Calculated properties

Formula	Space group	Case	Functional	Remark	Em in the (010) plane (w/o ZPE) [eV]	Migration energy Em within the (010) plane including zero-point energy [eV]
ZrSi2	Cmcm	boron interstitial migration, stable configuration: substitutional B on the Si sublattice plus the ejected Si atom	DFT-r2SCAN	not checked against measurements; an unconverged hop may be higher	1.21	1.19